First-principles data

| Crystal | Symmetry | Functional | Theoretical band gap [eV] |
|---|---|---|---|
| GdAg8Hg16Ga7S32 | P-42m | HSEsol | 1.21 |